SrRh3Sn2 (P6mm) by r²SCAN → Drude ħω_p (rms average over x, y and z) 4.320 eV, intraband plasma frequency ω_p (E ∥ ab) 2.591 eV, free-carrier plasma energy in the c direction 6.524 eV, ρ_0λ averaged over transport directions 18.25 10⁻¹⁶ Ω m², basal-plane ρλ 36.28 10⁻¹⁶ Ω m², ρλ figure of merit for c-axis transport 9.153 10⁻¹⁶ Ω m²
LaAlSeS (Pm), (001)-plane biaxial strain: +1.6%, cell clamped out of plane by r²SCAN (remark: without LO-TO splitting) → ω_max(Γ) 320 cm^-1
Cs2SbOF5 (I4mm) by r2SCAN+D3(BJ)-ATM → calculated E_gap 3.97 eV
W2VB4 (Immm) by PET-OMAD-S (machine-learned potential) → E_form -0.57 eV per atom
YAuF6 (R-3) by SevenNet-l3i5 (machine-learned potential) (remark: doubtful: it relaxed to a cell whose proportions differ from the given one's by over 8%; without LO-TO splitting) → ω_max(Γ) 502 cm^-1
CuAgMnSiTe4 (I-4) by DFT-LDA → maximum site-projected spin moment 4.050 μ_B
CsAgSeF6 (P312), keeping the CsKSeF6 lattice by r²SCAN → calculated smallest direct gap 4.438 eV
Ba2P (I41/amd) by GGA-PBEsol (remark: without LO-TO splitting) → ω_max(Γ) 199 cm^-1
In5Al2P4As3 (R3m) by PET-OMAD-S (machine-learned potential) (remark: without LO-TO splitting) → ω_max(Γ) 425 cm^-1
Cd2HfO4 (C2/m) by HSE → calculated E_gap 3.17 eV
D022 Pd3In, uniaxially strained by +1.5% along [110] by optB88-vdW → cell volume per atom 16.5 Å³ per atom
LuH2S2Cl (P21/m) by GGA-PBEsol → E_form -1.17 eV per atom